{"compound": "Mn3Fe5Co", "space_group": "Imm2", "method": "MEAM (force field)", "bulk modulus B0 [GPa]": 161}